Q: What does HSE06 ΔSCF on r2SCAN+rVV10 geometries give for an Al atom (in C4H13AlN; bonded to 2 H and N, and to 2 O of the surface) of the adsorbed product of the step O-H* + AlH3(NEtMe2) → O-AlH2(NEtMe2)* + H2 on hydroxylated α-Al₂O₃ (0001) facet with bridge-bonded OH at a surface concentration of 15.3/nm² (0.73 nm⁻² coverage) (remark: not checked against measurements; the product may have lower forms)?
A: The core-level Al 2p3/2 binding-energy shift (relative to Al bonded to 3 H and N in gaseous AlH3(NEtMe2)) is -1.08 eV.

Q: What does r2SCAN ΔSCF on r2SCAN+rVV10 geometries give for a surface Al atom (bonded to 3 N; 1.8 Å below the adsorbate-free surface's top heavy atom) beside intact adsorbed EtSH on F/AlN(0001) at θ = 0.75 F per surface Al (1.00 nm⁻² coverage) (remark: its lab check passed, but had no case like this; the slab has an unscreened polarization field; the slab's own field lowers the top's lines by roughly 0.55 eV against the substrate's; a bond of the surface opens)?
A: The XPS chemical shift of Al 2p3/2 from the substrate component is 0.74 eV and the initial-state contribution to the substrate-referenced aluminum 2p3/2 binding-energy shift is 0.63 eV.